Calculated properties

| crystal | symmetry | method | VB1–VB2 splitting [eV] |
|---|---|---|---|
| RbSeO2F | P21/m, no. 11 | DFT-r2SCAN | 0.00 |
| Al2CaTe4 | I422, no. 97 | r2SCAN+rVV10 | 0.00 |
| Ag3Ce2NaS6 | C2/m, no. 12 | DFT-r2SCAN | 0.01 |
| C17H12ClNO2 | P-1, no. 2 | r2SCAN+rVV10 | 0.18 |
| ScCuPbS3 | Cmcm, no. 63 | DFT-r2SCAN | 0.01 |
| GaSO5H | C2/c, no. 15 | DFT-r2SCAN | 0.15 |
| AlRhZrMg | F-43m, no. 216 | DFT-r2SCAN | 0.00 |
| CaGe2P2 | P42mc | DFT-r2SCAN | 1.03 |
| Na5Pr4Ge4O16F | I-4 | DFT-r2SCAN | 0.00 |
| Rb2HAsO4·2H2O | P21/c | DFT-r2SCAN | 0.00 |
| moganite-type aluminium phosphate | - | DFT-r2SCAN | 0.00 |
| Ag10Ge4O13 | P-1, no. 2 | DFT-r2SCAN | 0.00 |
| C17H12N2 | P-1, no. 2 | r2SCAN+rVV10 | 0.03 |
| V2KRb2CsO7 | C2/m, no. 12 | DFT-r2SCAN | 0.06 |
| OsNa2K2O6 | C2/m, no. 12 | DFT-r2SCAN | 0.08 |
| Pa2Ag2BaS7 | I4/mmm, no. 139 | r2SCAN+rVV10 | 0.00 |
| LaY2NpO8 | P2/m | DFT-r2SCAN | 0.64 |
| C5H5Cl2Ru | C2/c | r2SCAN+rVV10 | 0.00 |
| LiClO4·3H2O | P63mc, no. 186 | r2SCAN+rVV10 | 0.00 |
| KVO2(SeO4)·3H2O | P21, no. 4 | DFT-r2SCAN | 0.00 |
| BiK2Cs | Fm-3m, no. 225 | r2SCAN+rVV10 | 0.00 |
| K2SiCl6 | Fm-3m, no. 225 | r2SCAN+rVV10 | 0.00 |
| C10H10Br2Cl6N2Sn | P21/c, no. 14 | r2SCAN+rVV10 | 0.00 |
| TaNa2RbO4 | I-42m, no. 121 | DFT-r2SCAN | 0.00 |
| ZnSe3O9 | Cc, no. 9 | DFT-r2SCAN | 0.00 |
| AuSrNaSe2 | P2/c, no. 13 | r2SCAN+rVV10 | 0.20 |
| lithium peroxide | Immm, no. 71 | DFT-r2SCAN | 0.15 |
| K2Ge4O7 | P-3m1 | DFT-r2SCAN | 0.64 |
| NaLiBeF4 | Pnma | DFT-r2SCAN | 0.00 |
| CsLiCl2 | P4/nmm | r2SCAN+rVV10 | 0.00 |
| C8H10ClN3O2 | P-1, no. 2 | r2SCAN+rVV10 | 0.01 |
| Sm2SiO4Se | Pbcm, no. 57 | DFT-r2SCAN | 0.00 |